{"compound": "hcp Ti", "system": "-2.4% (0001) biaxial strain, out-of-plane dimension fixed", "method": "SevenNet-l3i5 (machine-learned potential)", "strain energy per atom [meV/atom]": 15.89, "mean biaxial stress (tension positive) [GPa]": -6.353}
{"compound": "LiBC", "space_group": "P63/mmc", "system": "+1% uniaxial strain along [1-100]", "method": "CHGNet 0.3.0 (machine-learned potential)", "strain energy per atom [meV/atom]": 0.820, "uniaxial stress (tension positive) [GPa]": 3.269}
{"compound": "Zn2STe", "space_group": "P3m1", "system": "-3% (0001) biaxial strain, out-of-plane dimension fixed", "method": "PBEsol", "strain energy per atom [meV/atom]": 22.24, "mean biaxial stress (tension positive) [GPa]": -4.855}
{"compound": "cubic antiperovskite Sr3NSb", "system": "(111) in-plane biaxial strain of +0.8%", "method": "PET-OMAD-S+D3(BJ) (machine-learned potential)", "strain energy per atom [meV/atom]": 1.296, "mean biaxial stress (tension positive) [GPa]": 0.990}